DFT results

Formula & Space group & Functional & Remark & Seebeck coefficient at zero doping and 600 K with 1/τ(E) ∝ DOS(E) [uV/K] & Seebeck coefficient at zero doping and 900 K with 1/τ(E) ∝ DOS(E) [uV/K] \\
\hline
CuCoPtS4 & Imma & r2SCAN+SOC & The undoped crystal's own electrons and holes change the coefficient by 10 μV/K or more up to 10¹⁹ per cm³ at 600 K and up to 10²⁰ at 900 K, and the second set's often at heavier doping and lower temperature too. Those values, of which some even have their sign reversed, hang on the gap, and on giving electrons and holes the same relaxation time. r2SCAN usually makes a gap too narrow. HSE06 gives these bands a gap of 1.16 eV & -523 & -362 \\